We ran r2SCAN on an O atom (bonded to 1 In and 2 Zn; 2.31 Å from the defect) at interstitial H (charge +1; as a hydroxyl; nearest metals Zn at 2.5 Å, Zn at 2.6 Å, In at 2.8 Å, Zn at 2.9 Å and Zn at 3.0 Å) in amorphous In-Ga-Zn oxide (In:Ga:Zn = 2:1:2) (remark: such values missed their lab check; a learned potential made the glass) and found that its nuclear quadrupole coupling constant C_Q of ¹⁷O is 3.14 MHz and its EFG asymmetry parameter η is 0.38.
When an O atom (bonded to 3 In and 1 Zn; 3.95 Å from the defect) at interstitial H (charge -1; as a hydroxyl; nearest metals Ga at 2.5 Å, In at 2.7 Å, In at 2.9 Å, In at 2.9 Å and Zn at 3.0 Å) in amorphous InGaZnO$_4$ is calculated with LAK on r2SCAN geometries (remark: such values missed their lab check; a learned potential made the glass; it may ionize in a larger cell; metals trap two of the electrons, and in HSE06 such forms are almost never as stable as charge +1; includes a lasting rearrangement of the glass), the nuclear quadrupole coupling constant C_Q of ¹⁷O is 2.32 MHz.
When an O atom (bonded to 2 In and 2 Zn at 1.95 to 2.19 Å) in amorphous InGaZnO_x (In/Ga/Zn molar ratio 4/2/3) (defect-free, melt-quenched sample 1) is calculated with r2SCAN with semicore states (remark: such values missed their lab check; a learned potential made the glass), the nuclear quadrupole coupling constant C_Q of ¹⁷O is -2.25 MHz.
We ran LAK on r2SCAN geometries on an O atom (bonded to 2 Ga and 1 Zn; 3.49 Å from the defect) at interstitial H (charge -1; as a hydroxyl; nearest metals Ga at 2.5 Å, Ga at 2.5 Å, Zn at 2.9 Å, Ga at 3.0 Å and Ga at 3.2 Å) in amorphous Ga-Zn oxide (Ga:Zn = 2:1) (remark: such values missed their lab check; a learned potential made the glass; metals trap two of the electrons, and in HSE06 such forms are almost never as stable as charge +1; includes a lasting rearrangement of the glass) and found that its nuclear quadrupole coupling constant C_Q of ¹⁷O is 4.36 MHz.
When an O atom (bonded to 4 Zn; 3.66 Å from the defect) at an O vacancy holding one H (charge -1; as H on metal; the missing O was bonded to 2 Ga and 2 Zn; nearest metals Ga at 1.8 Å, Ga at 2.2 Å, Zn at 2.4 Å, Zn at 2.6 Å and Zn at 2.9 Å) in amorphous In-Ga-Zn oxide (In:Ga:Zn = 1:3:6) is calculated with r2SCAN (remark: such values missed their lab check; a learned potential made the glass; metals trap two of the electrons, and in HSE06 such forms are almost never as stable as charge +1), the nuclear quadrupole coupling constant C_Q of ¹⁷O is -1.71 MHz and the EFG asymmetry parameter η is 0.75.
We ran r2SCAN with semicore states on an O atom (bonded to 1 Ga and 2 Zn at 1.80 to 2.03 Å) in a-GaZnO (Ga:Zn = 1:1) (defect-free, melt-quenched sample 2) (remark: such values missed their lab check; a learned potential made the glass) and found that its nuclear quadrupole coupling constant C_Q of ¹⁷O is 5.02 MHz.
We ran HSE06 on r2SCAN geometries on an O atom (bonded to 3 In and 1 Ga; 3.46 Å from the defect) at interstitial H (charge +1; as a hydroxyl; nearest metals In at 2.6 Å, In at 2.7 Å, In at 2.8 Å, In at 2.9 Å and In at 3.0 Å) in a-InGaO (In:Ga = 3:1) (remark: such values missed their lab check; a learned potential made the glass; includes a lasting rearrangement of the glass) and found that its nuclear quadrupole coupling constant C_Q of ¹⁷O is 1.78 MHz.
When an O atom (bonded to 4 In at 2.16 to 2.25 Å) in a-InGaO (In:Ga = 1:1) (defect-free, melt-quenched sample 3) is calculated with r2SCAN (remark: such values missed their lab check; a learned potential made the glass), the nuclear quadrupole coupling constant C_Q of ¹⁷O is 3.84 MHz and the EFG asymmetry parameter η is 0.69.
We ran HSE06 on r2SCAN geometries on an O atom (bonded to 1 In and 3 Ga; 2.84 Å from the defect) at an O vacancy (charge 0; the missing O was bonded to 3 Ga; nearest metals Ga at 1.6 Å, Ga at 1.7 Å, Ga at 2.4 Å, Ga at 2.8 Å and Ga at 3.2 Å) in amorphous InGaZnO_x (In/Ga/Zn molar ratio 1/4/1) (remark: such values missed their lab check; a learned potential made the glass) and found that its nuclear quadrupole coupling constant C_Q of ¹⁷O is -1.16 MHz.
We ran LAK on r2SCAN geometries on an O atom (bonded to 2 In, 1 Ga and 1 Zn; 3.76 Å from the defect) at interstitial H (charge +1; as a hydroxyl; nearest metals In at 2.4 Å, In at 2.6 Å, In at 2.8 Å, In at 2.9 Å and In at 3.4 Å) in amorphous InGaZnO_x (In/Ga/Zn molar ratio 3/1/2) (remark: such values missed their lab check; a learned potential made the glass; the sign means little, as η is near 1) and found that its nuclear quadrupole coupling constant C_Q of ¹⁷O is -1.27 MHz.
When an O atom (bonded to 1 In, 1 Ga and 2 Zn at 1.83 to 2.22 Å) in amorphous InGaZnO_x (In/Ga/Zn molar ratio 2/1/1) (defect-free, melt-quenched sample 7) is calculated with r2SCAN with semicore states (remark: such values missed their lab check; a learned potential made the glass), the nuclear quadrupole coupling constant C_Q of ¹⁷O is 2.06 MHz.
We ran HSE06 on r2SCAN geometries on an O atom (bonded to 1 In, 1 Ga and 1 Zn; 3.04 Å from the defect) at interstitial H (charge +1; as a hydroxyl; nearest metals In at 2.5 Å, In at 2.6 Å, In at 2.7 Å, In at 2.7 Å and In at 3.0 Å) in amorphous InGaZnO_x (In/Ga/Zn molar ratio 5/1/3) (remark: such values missed their lab check; a learned potential made the glass; the sign means little, as η is near 1) and found that its nuclear quadrupole coupling constant C_Q of ¹⁷O is 3.59 MHz.
We ran HSE06 on r2SCAN geometries on an O atom (bonded to 4 In; 3.02 Å from the defect) at an O vacancy holding one H (charge +1; as H on metal; the missing O was bonded to 3 In; nearest metals In at 1.9 Å, In at 2.0 Å, In at 2.9 Å, In at 3.6 Å and In at 3.7 Å) in amorphous In$_2$O$_3$ (remark: such values missed their lab check; a learned potential made the glass) and found that its nuclear quadrupole coupling constant C_Q of ¹⁷O is 3.03 MHz.
We ran LAK on r2SCAN geometries on an O atom (bonded to 1 In and 2 Ga; 2.09 Å from the defect) at an O vacancy (charge +2; the missing O was bonded to 2 In and 1 Zn; nearest metals In at 2.2 Å, In at 2.5 Å, Zn at 2.7 Å, Ga at 3.4 Å and Ga at 3.5 Å) in amorphous In-Ga-Zn oxide (In:Ga:Zn = 1:3:2) (remark: such values missed their lab check; a learned potential made the glass; includes a lasting rearrangement of the glass) and found that its nuclear quadrupole coupling constant C_Q of ¹⁷O is 4.44 MHz.
We ran LAK on r2SCAN geometries on an O atom (bonded to 3 In and 1 Zn; 3.03 Å from the defect) at interstitial H (charge +1; as a hydroxyl; nearest metals In at 2.5 Å, In at 2.7 Å, In at 2.7 Å, Zn at 2.8 Å and Zn at 2.9 Å) in a-InZnO (In:Zn = 1:1) (remark: such values missed their lab check; a learned potential made the glass; includes a lasting rearrangement of the glass; the sign means little, as η is near 1) and found that its nuclear quadrupole coupling constant C_Q of ¹⁷O is -1.58 MHz.
When an O atom (bonded to 2 In and 2 Zn at 1.93 to 2.44 Å) in amorphous InGaZnO_x (In/Ga/Zn molar ratio 5/1/6) (defect-free, melt-quenched sample 3) is calculated with r2SCAN with semicore states (remark: such values missed their lab check; a learned potential made the glass), the nuclear quadrupole coupling constant C_Q of ¹⁷O is 2.48 MHz.
We ran LAK on r2SCAN geometries on an O atom (bonded to 1 In, 1 Ga and 2 Zn at 1.87 to 2.31 Å) in amorphous InGaZnO_x (In/Ga/Zn molar ratio 3/1/1) (defect-free, melt-quenched sample 3) (remark: such values missed their lab check; a learned potential made the glass) and found that its nuclear quadrupole coupling constant C_Q of ¹⁷O is 3.25 MHz.
We ran LAK on r2SCAN geometries on an O atom (bonded to 1 In, 2 Ga and 1 Zn; to 2 In and 2 Ga without the defect; 3.26 Å from the defect) at interstitial H (charge -1; as a hydroxyl; nearest metals Zn at 2.5 Å, In at 2.6 Å, In at 2.6 Å, Zn at 2.9 Å and Ga at 3.0 Å) in amorphous InGaZnO_x (In/Ga/Zn molar ratio 2/2/1) (remark: such values missed their lab check; a learned potential made the glass; metals trap two of the electrons, and in HSE06 such forms are almost never as stable as charge +1; includes a lasting rearrangement of the glass) and found that its nuclear quadrupole coupling constant C_Q of ¹⁷O is -2.95 MHz.